DFT results

r2SCAN-D4//ωB97X-D3(BJ) gives dissociative electron attachment to gas-phase GeH2(OH2) giving GeH(OH2)⁻ (a weakly bound complex of fragments) + H (remark: not checked against measurements) a thermodynamic threshold energy at 0 K of 1.68 eV.
PBE0-D3(BJ)//ωB97X-D3(BJ) gives dissociative electron capture by gaseous MoCl3Br to give MoCl3 + Br⁻ (remark: not checked against measurements) a thermodynamic threshold energy at 0 K of -0.42 eV.